First-principles data

We ran r²SCAN on orthorhombic Y$_{3}$GaO$_{6}$(010) [No. 36] (2 O termination above O and 3 Y, from the bulk band edges) and found that its E$_{vac}$ − E$_{CBM}$ is 2.79 eV.
We ran r²SCAN on tetragonal Ru$_{2}$Ge$_{3}$(100) [No. 116] (Ge termination above 2 Ru, from the bulk band edges) and found that its E$_{vac}$ − E$_{CBM}$ is 4.12 eV.